Simulation summary

Compound	Symmetry	Case	Functional	Result
monoclinic La2SbSe	C2/m, No. 12	-	HSE03	density of states N(E) averaged over approximately EF ± 0.4 eV 0.369 states/eV per atom
Nb2Ru	Fmmm	-	HSE06	density of states N(E) averaged over approximately EF ± 0.4 eV 0.625 states/eV per atom
orthorhombic Cr2MnMo3V6	Cmmm, No. 65	+1.2% uniaxial deformation along [010]	PBEsol	density of states N(E) averaged over approximately EF ± 0.4 eV 0.766 states/eV per atom; elastic strain energy 0.952 meV atom⁻¹; stress along the uniaxial loading direction (positive for tension) 1.980 GPa
SrCu2O3	Cmmm	at 10 GPa	r2SCAN	density of states N(E) averaged over approximately EF ± 0.4 eV 0.290 states/eV per atom; ω_max(Γ) of the simulation cell 652.3 1/cm
VIr3	Pm-3m	-	revTPSS	density of states N(E) averaged over approximately EF ± 0.4 eV 0.656 states/eV per atom
orthorhombic Zn3Pd3ScMg5	Imm2, No. 44	-	vdW-DF-cx	density of states N(E) averaged over approximately EF ± 0.4 eV 0.401 states/eV per atom
monoclinic Ga2InZr6N3	C2/m, No. 12	-	optB86b-vdW	density of states N(E) averaged over approximately EF ± 0.4 eV 0.403 states/eV per atom
rhombohedral In5B2Sb3As4	R3m, No. 160	-	PBEsol	density of states N(E) averaged over approximately EF ± 0.4 eV 0.127 states/eV per atom